Calculated properties

We ran TASK on a vacant Ge site near the boundary between GeO$_2$ and a Ge(001) substrate (0.9 Å into the Ge from interface 1, at a site bonded to 2 Ge + 2 O) (remark: one site in one model; the defect moves or rebonds away from this site; includes a wider rearrangement of the stack; not converged with the cell's size; the same calculation in HSE06 missed its lab check) and found that its (0/-2) charge transition level above the Ge VBM is 0.64 eV.